Compound & System & Theory & Remark & Result \\
\hline
180° domain wall of (010) orientation in ZrO2 in its polar orthorhombic Pca2_1 structure & with the tetragonal pattern kept and the polar layers in register & LDA on r2SCAN+rVV10 geometries & not checked against measurements & areal energy density of the domain wall 310.8 mJ/m²; DW motion barrier for a uniform one-step displacement of the whole wall, O confined to its cation tetrahedron 54.2 mJ/m² \\
the 180° domain wall on (010) in polar orthorhombic (Pca21) Hf0.875Zr0.125O2 & with the tetragonal pattern kept and the polar layers in register, one random arrangement of 216 sites & r2SCAN on r2SCAN+rVV10 geometries & not checked against measurements & areal energy density of the domain wall 370 mJ/m²; mean barrier for the wall to move one step, held flat (with oxygen staying in its cation tetrahedron) 74 mJ/m² \\
180° DW on (10-10) in wurtzite-type Zn0.750Mg0.250O & zigzag-type IDB*, one random solid-solution snapshot, N = 216 sites & LDA on r2SCAN+rVV10 geometries & not checked against measurements & areal energy density of the domain wall 181 mJ/m²; mean barrier for sideways motion of the flat domain wall by one step 235 mJ/m² \\
180° domain wall of (100) orientation in HfO2 in its polar orthorhombic Pca2_1 structure & ε_biaxial = -2% in the plane perpendicular to the polar axis, tetragonal pattern preserved, polar layers in register & r2SCAN & not checked against measurements & areal energy density of the domain wall 299.6 mJ/m²; DW motion barrier for a uniform one-step displacement of the whole wall, O confined to its cation tetrahedron 89.8 mJ/m²; polarization jump across the domain wall, O kept within its cation tetrahedron 117.5 μC/cm² \\
180° DW on (11-20) in wurtzite-type Al0.750Sc0.125Y0.125N & armchair IDB, one random alloy configuration, 240 sites & PBEsol on r2SCAN+rVV10 geometries & not checked against measurements & areal energy density of the domain wall 223 mJ/m²; mean barrier for sideways motion of the flat domain wall by one step 186 mJ/m² \\
the 180° domain wall on (100) in polar orthorhombic (Pca21) Hf0.5Zr0.5O2 & with the tetragonal pattern reversed and the polar layers in register, cations ordered in planes that alternate along c, at +2% biaxial strain across the polar axis & PBEsol & not checked against measurements & areal energy density of the domain wall 322.9 mJ/m²; barrier per unit wall area for the whole wall to advance one step, oxygen through the cation plane 26.9 mJ/m²; ΔP across the domain wall (oxygen crossing the cation plane) 139.7 μC/cm² \\
180° DW on (11-20) in wurtzite-type GaN & armchair IDB, +4% biaxial strain in the c-plane & LDA on r2SCAN+rVV10 geometries & not checked against measurements & areal energy density of the domain wall 311.5 mJ/m²; domain-wall migration barrier per unit area 242.4 mJ/m² \\
the 180° domain wall on (21-30) in wurtzite InN & an IDB* with a kink every 2½ cells, whose step moves those kinks & r2SCAN & not checked against measurements; one structure has almost no gap & areal energy density of the domain wall 236.2 mJ/m²; domain-wall migration barrier per unit area 134.3 mJ/m² \\